Calculated properties

Crystal & Symmetry & System & Method & Remark & Result \\
\hline
Hf1 Pd6 Zn1 & P4/mmm, No. 123 & +0.75% biaxial strain in the (001) plane & SevenNet-0 (machine-learned potential) & - & lowest zone-center optical phonon frequency (negative if imaginary) 76.34 cm^-1 \\
Ba1 Ge1 Pd1 Si2 & Fmm2, No. 42 & - & BLYP & - & N(E) within ~0.4 eV of E$_{F}$ 0.376 states/eV per atom; energy relative to the composition-weighted average of BaPdSi$_{3}$ and BaPdGe$_{3}$ in their I4mm forms 6.922 meV atom⁻¹ \\
Mo3 N4 Ta1 & P$\bar{3}$m1, No. 164 & - & DFT (r2SCAN) & - & volumetric mass density 10.71 g cm⁻³; mean nearest-neighbour distance 2.166 Å; length of lattice vector a 2.858 Å; lattice parameter c 11.50 Å; mean Ta-site bond distance (CN = 6) 2.247 Å \\
Fe9 Ge1 & C2/m, No. 12 & at 5 GPa & DFT (r2SCAN) & - & longest Fe–neighbour distance in the first coordination sphere 2.944 Å; ΔV/V$_{0}$ -2.667 % \\
Al2 Au1 Cu5 & I4/mmm, No. 139 & - & r2SCAN+SOC & - & heat of formation -0.19 eV atom⁻¹ \\
Cl2 Pt1 S2 & C2/m, No. 12 & +1.6% uniaxial strain along [010] & HSE06+D3 & - & average volume per atom 21.3 Å^3/atom \\
Cl3 In1 Mg1 & Pm$\bar{3}$m, No. 221 & - & AFQMC & - & atomization energy per atom 3.381 eV atom⁻¹ \\
Sn2Si2CGe3 & Amm2 & - & DFT (LDA) & without LO-TO splitting & ω$_{max}$(Γ) 525 cm^-1 \\